HF-modified β-Ga<sub>2</sub>O<sub>3</sub>(010) (5.8 HF nm⁻² adsorbed, hydroxylated starting surface with terminal/bridging OH = 5.8/5.8 nm⁻²) (cell area 1.37 nm²) was studied in r2SCAN+rVV10 (remark: the starting surface has a lower form), where its average Bader charge on added H atoms coordinated to 1 O equals 0.66 e and its mean H-O bond length for added H bonded to 1 O equals 1.038 Å.

(0001)-oriented α-quartz SiO<sub>2</sub> with 2 Cl in place of each of 2.8 O atoms per nm² of its originally bare, siloxane-bridged surface (cell area 1.44 nm²) was studied in r2SCAN+rVV10 (remark: a rebuilt layer, which a real surface needn't reach), where its average Bader charge on added Cl atoms coordinated to 1 Si equals -0.78 e and its mean Cl-Si bond length for added Cl bonded to 1 Si equals 2.018 Å.

Within r2SCAN+rVV10, diamond(100)-(2×1), with one H on each dimer atom, after adsorbing 4.0 HF per nm² (1.01 nm² cell) (remark: a rebuilt layer, which a real surface needn't reach) is found to have an average Bader charge on added H atoms coordinated to 1 C of 0.01 e and a mean H-C bond length for added H bonded to 1 C of 1.073 Å.

Within r2SCAN+rVV10, initially bare Nb(110), after adsorbing 6.5 O per nm² (0.92 nm² cell) is found to have an average Bader charge on added O atoms coordinated to 3 Nb of -1.24 e and a mean O-Nb bond length for added O bonded to 3 Nb of 2.042 Å.

Within r2SCAN+rVV10, bare Ru(10-10) following chlorine adsorption, 8.7 × 10¹⁴ cm⁻² Cl added (cell area 0.92 nm²) (remark: r2SCAN+rVV10's magnetism here may be an artefact) is found to have an average Bader charge on added Cl atoms coordinated to 3 Ru of -0.46 e and a mean Cl-Ru bond length for added Cl bonded to 3 Ru of 2.479 Å.

Within r2SCAN+rVV10, initially clean, unterminated 4H-SiC(11-20) after adsorbing 0.9 nm⁻² of S (cell area 1.07 nm²) is found to have a mean Bader charge of added S bonded to 1 C and 1 Si of -0.48 e, a mean r_S–Si for added S bound to 1 C and 1 Si of 2.391 Å and a mean sulfur–carbon bond length for newly added sulfur bonded to 1 carbon and 1 silicon of 1.829 Å.

OH-terminated MgO(111) (initial bridging hydroxyl density 13.1 nm⁻²) with 1.1 OH/nm² exchanged for Br (cell area 0.92 nm²) was studied in r2SCAN+rVV10, where its average Bader charge on added Br atoms coordinated to 3 Mg equals -0.85 e and its mean Br-Mg bond length for added Br bonded to 3 Mg equals 2.941 Å.

initially clean anatase TiO<sub>2</sub>(001) after adsorption of 10.9 HBr/nm² (cell area 1.28 nm²) was studied in r2SCAN+rVV10 (remark: a lower structure may exist; a rebuilt layer, which a real surface needn't reach; the starting surface has a lower form), where its average Bader charge on added Br atoms coordinated to 1 Ti equals -0.55 e and its mean Br-Ti bond length for added Br bonded to 1 Ti equals 2.434 Å.

Within r2SCAN+rVV10, F/Si(111), coverage 15.6 F nm⁻², adsorbed on the clean 2×2 adatom/rest-atom reconstruction (cell area 1.53 nm²) (remark: a rebuilt layer, which a real surface needn't reach) is found to have an average Bader charge on added F atoms coordinated to 1 Si of -0.86 e and a mean F-Si bond length for added F bonded to 1 Si of 1.579 Å.

Within r2SCAN+rVV10, AlN(0001) with 0.75 ML F (relative to top-layer Al) and 2.0 HF nm⁻² adsorbed (cell area 1.00 nm²) (remark: a rebuilt layer, which a real surface needn't reach; the polar slab has an unscreened field) is found to have an average Bader charge on added F atoms coordinated to 1 Al of -0.88 e and a mean F-Al bond length for added F bonded to 1 Al of 1.655 Å.

Within r2SCAN+rVV10, the initially clean (010) facet of α-phase MoO<sub>3</sub> with HBr adsorbed to a surface density of 5.4 × 10¹⁴ molecules/cm² (cell area 1.29 nm²) (remark: a rebuilt layer, which a real surface needn't reach; the slab may be too thin) is found to have an average Bader charge on added H atoms coordinated to 1 O of 0.66 e and a mean H-O bond length for added H bonded to 1 O of 1.004 Å.

the surface formed by adsorbing HF on bare rutile SnO<sub>2</sub>(110) at an areal density of 4.7 nm⁻² (cell area 1.29 nm²) was studied in r2SCAN+rVV10 (remark: sensitive to the slab's thickness), where its average Bader charge on added F atoms coordinated to 1 Sn equals -0.74 e and its mean F-Sn bond length for added F bonded to 1 Sn equals 1.965 Å.

GaN(10-10) terminated by one OH per top Ga and one H per top N, loaded with 2.0 HF/nm² (cell area 0.99 nm²) was studied in r2SCAN+rVV10 (remark: a rebuilt layer, which a real surface needn't reach), where its average Bader charge on added H atoms coordinated to 1 O equals 0.63 e and its mean H-O bond length for added H bonded to 1 O equals 0.982 Å.

Within r2SCAN+rVV10, the previously adsorbate-free (110) face of rutile-structure GeO<sub>2</sub> in which 2 fluorine atoms take the place of each of 3.7 oxygen atoms per nm² (cell area 1.07 nm²) (remark: sensitive to the slab's thickness) is found to have an average Bader charge on added F atoms coordinated to 1 Ge of -0.71 e and a mean F-Ge bond length for added F bonded to 1 Ge of 1.727 Å.

ZrN(100) + 7.2 S/nm² (adsorbed on the bare surface) (cell area 0.84 nm²) was studied in r2SCAN+rVV10 (remark: a rebuilt layer, which a real surface needn't reach; the slab may be too thin), where its average Bader charge on added S atoms coordinated to 3 Zr equals -1.07 e and its mean S-Zr bond length for added S bonded to 3 Zr equals 2.577 Å.

Within r2SCAN+rVV10, structurally rearranged NH<sub>2</sub>- and NH-functionalized amorphous Si<sub>3</sub>N<sub>4</sub> that has adsorbed 0.9 HCl molecules per square nanometer (cell area 1.16 nm²) (remark: a rebuilt layer, which a real surface needn't reach; one patch of a glass that a learned potential made; the starting surface has a lower form) is found to have an average Bader charge on added H atoms coordinated to 1 N of 0.43 e.